We ran MACE-MPA-0 (machine-learned potential) on Ag4ScY (#65) and found that its E_f is -0.3 eV atom⁻¹.

We ran r2SCAN meta-GGA on Cr2Nb2TiV2 (#12) and found that its E_f is 0.1 eV atom⁻¹.

We ran DFT (PBEsol) on AlVO3 (C2/m) and found that its E_f is -2.6 eV atom⁻¹.

We ran r2SCAN meta-GGA on Al3LaO6 (#15) and found that its E_f is -3.4 eV atom⁻¹.